{"formula": "Ba2SiO2S2", "sg": "P21/m", "case": "Cl substituting for S (5-fold site), 1 in 8", "xc": "DFT-PBEsol", "substitution energy E_sub [eV]": 0.88}
{"formula": "Sr3Pt7Zn2", "sg": "C2/m", "case": "In dopant on a Zn site, 1 out of 6", "xc": "DFT-HSE06", "substitution energy E_sub [eV]": 0.30}
{"formula": "Ba2ZnSn", "sg": "P2_1/m", "case": "Al dopant on a Sn site, 1 out of 8", "xc": "DFT-PBEsol", "substitution energy E_sub [eV]": 1.46}
{"formula": "ZrNbAlC", "sg": "P6_3mc", "case": "Mo dopant on a Nb site, 1 out of 8", "xc": "DFT-PBEsol", "substitution energy E_sub [eV]": 0.73}
{"formula": "monazite-type LaVO4", "case": "Gd dopant on a vanadium site, 1 out of 4", "xc": "DFT-r2SCAN", "remark": "doubtful: it includes the strain energy of another functional's geometry", "substitution energy E_sub [eV]": 3.93}
{"formula": "SrCuBi", "sg": "R3m", "case": "Ag dopant on a Cu site (7-fold site), 1 out of 8", "xc": "DFT-HSE06", "substitution energy E_sub [eV]": 0.01}
{"formula": "Sc3HfC2S2", "sg": "P3m1", "case": "Te dopant on a S site (next to 3 Hf and 3 Sc), 1 out of 8", "xc": "OFR2", "remark": "doubtful: it includes the strain energy of another functional's geometry", "substitution energy E_sub [eV]": 2.76}
{"formula": "rock-salt CdS", "sg": "Fm-3m", "case": "Ca dopant on a Cd site, 1 out of 16", "xc": "optPBE-vdW", "substitution energy E_sub [eV]": -3.45}
{"formula": "CaPdIn", "sg": "P31m", "case": "Pt substituting for Pd (next to 3 Ca and 6 In), 1 in 9", "xc": "DFT-r2SCAN", "substitution energy E_sub [eV]": -0.48}
{"formula": "TiAl2", "sg": "I41/amd", "case": "Pd substituting for Al (next to 8 Al and 4 Ti), 1 in 16", "xc": "MACE-MPA-0 (machine-learned potential)", "substitution energy E_sub [eV]": -0.75}
{"formula": "ZnGaNO", "sg": "Pca2_1", "case": "Se dopant on a N site, 1 out of 8", "xc": "PET-OMat-S (machine-learned potential)", "substitution energy E_sub [eV]": 1.62}
{"formula": "monoclinic HfMo2O8", "sg": "C2/c", "case": "Bi dopant on a Hf site, 1 out of 4", "xc": "DFT-PBEsol", "substitution energy E_sub [eV]": 8.11}